Computed values

Task: estimate the PBEsol on r2SCAN geometries result for Si migration by the vacancy mechanism in NbSi2 in P6222 (self-diffusion, rich limits set by the pure elements or spontaneous vacancies, ignoring other compounds) (remark: the same calculation in r2SCAN missed its lab check; diffusion in real samples may be far faster).
Answer: Ea for diffusion, equilibrium cv, Nb-rich 2.46 eV and Ea for diffusion, equilibrium cv, Si-rich 3.44 eV

Q: What does PBEsol on r2SCAN geometries give for vacancy-mediated migration of gold in hexagonal tungsten monocarbide in P6̄m2 (C-substitutional, in a pair with V_C, rich limits at Δμi = 0 or zero vacancy formation energy, whichever is reached first, without other compounds) (remark: the same calculation in r2SCAN missed its lab check; an upper bound; diffusion in real samples may be far faster)?
A: The Ea for diffusion, equilibrium cv, W-rich is 5.18 eV and the Ea for diffusion, equilibrium cv, C-rich is 5.67 eV.